{"formula": "amorphous InGaZnO4 with 6.9 OH per nm²", "case": "surface Ga atom (bonded to 3 O, and to Cl of the adsorbate; 1.1 Å below the adsorbate-free surface's top heavy atom) beside reacted SiH2Cl2 (split into ClH2Si (on O) and Cl (on Ga)), coverage 0.86 per nm²", "xc": "HSE06 ΔSCF on r2SCAN+rVV10 geometries", "remark": "its lab check passed, but had no case like this; one small patch, and a learned potential made the glass; the surface is metastable, as it has a lower form; its calibration, in a metal, may not carry over; other products may be lower", "EB(Ga 2p3/2) (adsorbate-free surface E_vac = 0, calibrated to one experimental line) [eV]": 1122.55}
{"formula": "bare GaAs(110)", "case": "surface Ga atom (bonded to 3 As, and to O of the adsorbate; 0.5 Å below the adsorbate-free surface's top heavy atom) beside intact adsorbed MeOH, coverage 0.74 per nm²", "xc": "r2SCAN ΔSCF on r2SCAN+rVV10 geometries", "remark": "its lab check passed, but had no case like this; its calibration, in a metal, may not carry over", "EB(Ga 2p3/2) (adsorbate-free surface E_vac = 0, calibrated to one experimental line) [eV]": 1122.01}
{"formula": "clean (10-10)-oriented GaN surface", "case": "surface Ga atom (bonded to 3 N, and to F of the adsorbate; level with the adsorbate-free surface's top heavy atom) beside reacted HF (split into F (on Ga) and H (on N)), surface coverage 1.01 nm⁻²", "xc": "PBEsol ΔSCF on r2SCAN+rVV10 geometries", "remark": "its lab check passed, but had no case like this; its calibration, in a metal, may not carry over; other products may be lower", "EB(Ga 2p3/2) (adsorbate-free surface E_vac = 0, calibrated to one experimental line) [eV]": 1121.85}